Calculated properties

Crystal	Symmetry	Case	Functional	Remark	Result
GaSCl	Amm2	+1.5% biaxial strain in the (001) plane	HSE06+D3	-	distance from Cl to its farthest first-shell neighbor 2.124 angstrom; relative change in the (001) interplanar spacing -0.264 %
Mo$_{3}$Sr$_{2}$O$_{8}$	C2/m, monoclinic	-	DFT-r2SCAN	doubtful: two programs disagree under PBEsol	optical reflectance for 589 nm light 23.73 %; optical extinction coefficient at a wavelength of 589 nm 1.212